Calculated properties

P21/c Hf₀.₅Zr₀.₅O₂ co-doped with 3.12% Gd and 3.12% Sc on the cation sublattice, charge-compensated by vacancies on 1.56% of O sites, stress-free, one quasi-random Hf15Zr15GdScO63 cell by HSE06 hybrid DFT (remark: not checked against measurements) -> average high-frequency dielectric constant ε_∞ 4.34